amorphous SiO<sub>2</sub> surface with 4.1 fluorine atoms per square nanometer, etch step (*O)3SiF + ClF3(g) → (*O)2SiF2 + *OClF2 (ClF3 breaking the Si-O back bond), 1.45 nm² slab cell, reaction at the Si with starting bonds of 1.56 Å to F and 1.61, 1.62 and 1.64 Å to O, of which the 1.64 Å one is cleaved / HSE06-D3(BJ)//r2SCAN+rVV10 with a ωB97M-V cluster correction (remark: not checked against measurements; one patch of a glass that a learned potential made; one site of one small amorphous model; the surface is metastable, as it has a lower form) / ΔE<sub>ads</sub> prior to reaction (< 0 when bound) -0.38 eV / E(product) − E(separated reactants) -1.16 eV